Calculated properties

Crystal  Space group  Case  Functional  Remark  Result  expt.
O8P2RbTa  C2/m  +1.5% axial strain in the [001] direction  HSE06  doubtful  hole effective mass (harmonic mean over directions) 3.599 m₀  -
silver(II) fluoride  Immm  (010) plane strained biaxially by +4.5%  vdW-DF-cx  -  N(E) within ~0.2 eV of EF 0.984 states/eV per atom; average vF 1.563 10⁵ m/s; mean in-plane stress σ∥ (positive = tensile) 4.288 GPa  -
intermetallic Fe9CoPt2  C2/m  -  SevenNet-l3i5 (machine-learned potential)  -  ΔEf -0.1 eV per atom  -
GaAl4N5  I-4  -  PET-OMat-S (machine-learned potential)  -  mean atomic volume 11 A^3/atom  -
TaSe5  Cmcm  -1% biaxial strain in the (100) plane  HSEsol  -  calculated bandgap energy 0.0 eV  -
Mg2Cd5S7 (magnesium cadmium sulfide)  R3m  -  mTASK  -  calculated bandgap energy 3.4 eV  -
intermetallic V2Ru  I4/mmm  -  PBEsol  -  mean atomic volume 13 A^3/atom  -
HfN8Si5  I-4  +3% biaxial (001) strain at constant perpendicular cell length  HSE06  -  calculated direct band gap 4.466 eV; E(ε) − E(0) 31.49 meV per atom; mean in-plane stress σ∥ (positive = tensile) 15.55 GPa  -
strontium carbide  C2/m  -  MACE-MPA-0+D3(BJ) (machine-learned potential)  -  ΔEf 0.0 eV per atom  SrC2 (tetragonal, I4/mmm): formation enthalpy = -75 kJ/mol, or -0.259 eV/atom (298.15 K)
LiAgCrO4 (lithium silver chromium oxide)  I-4  +2.4% axial strain in the [001] direction  GW (G₀W₀@HSE06)  -  calculated direct band gap 4.775 eV; median photon energy of the optical transitions 8.443 eV  -
intermetallic BaSrRhSn  R3m  -  PBEsol  -  N(E) within ~0.2 eV of EF 1.058 states/eV per atom; average vF 2.911 10⁵ m/s  -
WNb10  C2/m  -  PBEsol  without LO-TO splitting  top zone-centre optical mode 221 cm⁻¹  -
intermetallic AgCu3Ga3  I4mm  -  r2SCAN  -  ΔEf 0.0 eV per atom  -
NpIr2Si2 (neptunium iridium silicide)  P4/nmm  +1.5% axial strain in the [001] direction  PBEsol  not the ground state  N(E) within ~0.2 eV of EF 1.879 states/eV per atom; spin polarisation of the electronic states near the Fermi level 74.31 %; maximum local spin moment 3.309 μ_B; E(ε) − E(0) 2.385 meV per atom; uniaxial normal stress (compression negative) 2.976 GPa  -
Ag3BiGa2Se6 (silver bismuth gallium selenide)  I-4  -  PBEsol  -  hole effective mass (harmonic mean over directions) 1.003 m₀  -
P2Pd8Sb  C2/m  +1.5% biaxial (100) strain at constant perpendicular cell length  r²SCAN+SOC  -  N(E) within ~0.4 eV of EF 0.391 states/eV per atom  -